Computed values

Calculations on the (100) surface of O2 Sn1 [I4/m, #87] (16.2 Å slab) with rigid-ion Morse (force field) yield a surface formation energy of 1.27 J/m2.
With PBEsol, we obtain for the (001) surface of Ag1 Zr2 [I4/mmm, #139] (17.9 Å slab) a surface formation energy of 2.45 J/m2.
Calculations on the (001) surface of ScInN2 [I41/amd] (9.1 Å film) with LDA yield a surface formation energy of 1.23 J/m2.
With BLYP, we obtain for the (110) surface of anatase HfO2 (5.6 Å slab) (remark: doubtful: it includes the strain energy of another functional's geometry) a surface formation energy of 1.45 J/m2.